| compound | system | method | remark | result |
|---|---|---|---|---|
| clean AlAs(001)-c(4×4)β surface | reaction InCH3(g) → InCH3* (adsorption of a growth species), periodic cell with a 1.28 nm² cross section | rev-vdW-DF2//r2SCAN+rVV10 | not checked against measurements; a bond of the slab itself opens | adsorption energy, negative when bound -1.58 eV |
| C adsorbed on Si/Ti-terminated TiSi(210) | axes b < c < a, 1.0 C atoms/nm², most stable site | RPBE on rescaled rev-vdW-DF2 geometries | the same calculation in rev-vdW-DF2 missed its lab check on pure metals | E_ads = E(slab + C) − E(slab) − [E(CH₄, gas) − 2 E(H₂, gas)] 2.58 eV |
| Si adsorbed on Al/Ru-terminated RuAl(110) | Si at 1.3 at./nm², strongest binding site | rev-vdW-DF2 | this method missed its lab check on pure metals | binding energy of Si relative to bulk Si, negative if exothermic -1.11 eV |
| one Kr atom on free-standing monolayer h-BN with a 16-atom hole (four rings, fused as in pyrene) whose 10 rim atoms each carry one H | the relaxed defect's two sides differ, and one is called the upper | HSE06-D3(BJ) on r2SCAN+rVV10 geometries | r2SCAN+rVV10 missed its lab check on the few such cases measured | adsorption energy (in its physisorption well on the way in from above, negative if bound) -0.159 eV |
| one CO molecule on free-standing monolayer h-BN with a 13-atom hole (the three rings about one B) whose 9 rim atoms each carry one H | - | rev-vdW-DF2 on r2SCAN+rVV10 geometries | r2SCAN+rVV10 missed its lab check on the few such cases measured | E(physisorbed system) − E(clean surface) − E(free adsorbate) -0.142 eV |
| clean InN(10-10) | reaction InCH3(g) → InCH3* (adsorption of a growth species), 1.61 nm² cell | r2SCAN+rVV10 | not checked against measurements | adsorption energy (negative values indicate binding) -2.65 eV |
| atomic neon (one atom) on freestanding 1L 1H-MoSe₂ with one vacancy in the top Se sublayer | - | rev-vdW-DF2 on r2SCAN+rVV10 geometries | r2SCAN+rVV10 missed its lab check on the few such cases measured | E_ads,phys (upper side, < 0 if bound) -0.053 eV |
| adatom of boron on the (100)-oriented tungsten surface | B at 1.2 at./nm², strongest binding site | r2SCAN+rVV10 on rescaled rev-vdW-DF2 geometries | the same calculation in rev-vdW-DF2 missed its lab check on pure metals | E_ads(B) vs. BH₃(g) − 3/2 H₂(g) (exothermic if < 0) -2.45 eV |
| atomic S on the Si-terminated hexagonal MoSi2(10-11) surface | 1.4 S atoms/nm², most stable site | BEEF-vdW on rescaled rev-vdW-DF2 geometries | the same calculation in rev-vdW-DF2 missed its lab check on pure metals | S adsorption energy E_ads referenced to gas-phase H₂S minus H₂ (negative values are exothermic) -1.47 eV |
| H-covered AlN(000-1) | reaction AlCH3(g) → AlCH3* (adsorption of a growth species), H on three top atoms in four, 1.00 nm² cell | r2SCAN+rVV10 | not checked against measurements; includes a rearrangement of the surface | adsorption energy, negative when bound -1.69 eV |
| one Ar atom on free-standing monolayer h-BN with a 16-atom hole (four rings, fused as in pyrene) whose 10 rim atoms each carry one H | relaxed defect has inequivalent sides, one taken as the top | r2SCAN+rVV10 | r2SCAN+rVV10 missed its lab check on the few such cases measured | adsorption energy (in its physisorption well on the way in from above, negative if bound) -0.123 eV |
| bare GaAs(110) surface | reaction P2(g) → P2* (adsorption of a growth species), 1.35 nm² slab cell | HSE06-D3(BJ)//r2SCAN+rVV10 | not checked against measurements | adsorption energy (negative values indicate binding) -1.29 eV |
| B adsorbed on Co/Si-terminated CoSi₂(110) | B at 1.2 at./nm², strongest binding site | r2SCAN+rVV10 on rescaled rev-vdW-DF2 geometries | the same calculation in rev-vdW-DF2 missed its lab check on pure metals | E_ads(B) vs. BH₃(g) − 3/2 H₂(g) (exothermic if < 0) -0.30 eV |
| one Ar atom on free-standing graphene with a trivacancy | - | rev-vdW-DF2 on r2SCAN+rVV10 geometries | r2SCAN+rVV10 missed its lab check on the few such cases measured | E(physisorbed system) − E(clean surface) − E(free adsorbate) -0.100 eV |
| one O₂ molecule on free-standing graphene with a six-atom pore (one ring) | - | r2SCAN+rVV10 | r2SCAN+rVV10 missed its lab check on the few such cases measured; the molecule can also react with the sheet | E(physisorbed system) − E(clean surface) − E(free adsorbate) -0.166 eV |
| N adsorbed on Sc-terminated ScSi(010) | c < a < b setting, N coverage 1.7 nm⁻², lowest-energy site | BEEF-vdW on rescaled rev-vdW-DF2 geometries | the same calculation in rev-vdW-DF2 missed its lab check on pure metals; run without spin, though it may be magnetic | E_ads(N) vs. NH₃(g) − 3/2 H₂(g) (exothermic if < 0) 0.11 eV |
| bare InAs(110) surface | reaction As2(g) → As2* (adsorption of a growth species), 1.57 nm² slab cell | RPBE//r2SCAN+rVV10 | not checked against measurements; includes a rearrangement of the surface | adsorption energy (negative values indicate binding) -0.32 eV |
| atomic S on the Ni/Si-terminated NiSi(010) surface | axes b < a < c, 1.7 S atoms/nm², most stable site | rev-vdW-DF2 | this method missed its lab check on pure metals | S adsorption energy E_ads referenced to gas-phase H₂S minus H₂ (negative values are exothermic) -1.91 eV |
| atomic B on the Ru(10-11) surface | 1.5 B atoms/nm², most stable site | rev-vdW-DF2 | this method missed its lab check on pure metals | E_ads(B) vs. BH₃(g) − 3/2 H₂(g) (exothermic if < 0) -2.23 eV |